Within LAK on r2SCAN geometries, an O vacancy with one H 3.0 Å away (charge 0; as H on metal; the missing O was bonded to 2 Ga and 1 Zn; the metals nearest to the vacant site are Zn at 2.1 Å, In at 2.1 Å, In at 2.5 Å, Ga at 3.2 Å and Ga at 3.6 Å) in amorphous In-Ga-Zn oxide (In:Ga:Zn = 2:3:1) (remark: not checked against measurements; a learned potential made the glass; this form is never the stable one in HSE06) is found to have an rms width of the whole ESR spectrum from In, Ga and H hyperfine coupling of 601.8 mT, an overall ESR hyperfine broadening from In, Ga and H nuclei (standard deviation σ, single dominant nucleus excluded) of 11.9 mT and a fractional spin participation ratio in a supercell of approximately 170 atoms of 0.029.
An O vacancy with one H 3.4 Å away (charge 0; as H on metal; the missing O was bonded to 1 Ga and 3 Zn; the metals nearest to the vacant site are Zn at 1.7 Å, Ga at 1.8 Å, Zn at 2.0 Å, In at 3.2 Å and Ga at 3.5 Å) in amorphous In-Ga-Zn oxide (In:Ga:Zn = 3:2:1) was studied in DFT-r2SCAN (remark: not checked against measurements; a learned potential made the glass; this form is never the stable one in HSE06), where its rms width of the whole ESR spectrum from In, Ga and H hyperfine coupling equals 64.7 mT, its overall ESR hyperfine broadening from In, Ga and H nuclei (standard deviation σ, single dominant nucleus excluded) equals 7.4 mT and its fractional spin participation ratio in a supercell of approximately 170 atoms equals 0.042.
Within DFT-r2SCAN, an O vacancy holding one H (charge 0; as H on metal; the missing O was bonded to 2 In and 2 Zn; nearest metals In at 1.6 Å, In at 2.1 Å, Zn at 2.3 Å, Zn at 3.1 Å and Zn at 3.5 Å) in amorphous indium gallium zinc oxide with an atomic ratio of In:Ga:Zn = 5:1:6 (remark: not checked against measurements; a learned potential made the glass; it may ionize in a larger cell; this form is never the stable one in HSE06) is found to have an rms width of the whole ESR spectrum from In, Ga and H hyperfine coupling of 738.2 mT, an overall ESR hyperfine broadening from In, Ga and H nuclei (standard deviation σ, single dominant nucleus excluded) of 11.5 mT and a fractional spin participation ratio in a supercell of approximately 160 atoms of 0.027.